crystal, symmetry, system, theory, remark, result
tetragonal Ta₂PtBe₂, P4/mbm, -, DFT (r2SCAN), -, formation enthalpy -0.57 eV per atom
hexagonal Nb₄AlC₃, P6₃/mmc, "(0001) facet, slab: large", RPBE, -, RPBE-calculated oxygen adsorption energy ΔE_O* -1.846 eV
orthorhombic Li₃Sr₂Ge₅, Ibam, -, DFT (r2SCAN), -, magnetic moment 0.00 Bohr magnetons per atom
YPtAl, Pnma, (101) surface, DFT (r2SCAN), -, surface energy 1.31 J/m²
tetragonal Hg₄BeSe₅, I-4, interstitial aluminum, r2SCAN+rVV10, -, difference in total cell magnetic moment (with minus without one interstitial Al atom) 0.00 μB
triclinic NaErP₂S₆, P-1, -, hybrid DFT (HSE06), 4f levels left out, calculated minimum direct energy gap 3.62 eV; calculated band gap with SOC 3.56 eV
cubic ErZr₃Ir₂, Fd-3m, -, DFT (r2SCAN), -, mean atomic volume 21.2 A^3/atom
cubic TiVRe₂, Fm-3m, (110) facet, DFT (r2SCAN), -, electron work function 4.70 eV
monoclinic PdAl₃₁Bi₁₆P₁₆, C2, -, r2SCAN+rVV10, -, shear modulus 33 GPa; modulus of elasticity in tension 85 GPa
Sn2O3, R-3, -, evGW0, -, calculated energy band gap 4.11 eV
hexagonal LiBC, P6₃/mmc, -, r2SCAN+rVV10, -, mean atomic volume 7.5 A^3/atom
rhombohedral Co₃Ru₄, R-3m, (0001) facet, DFT (r2SCAN), -, surface energy 2.29 J/m²